PBE gives N substituting for C (site 1 of 2) in HfTa2C3 (C2/m) (1 in 15) a density of states N(E) averaged over approximately EF ± 0.4 eV of 0.281 states/eV per atom. AM05 gives a (110) film of CoMnNiPt (~8 Å thick, indexed on the ordered crystal's axes) a net magnetic moment μ of 1.6 μB/atom.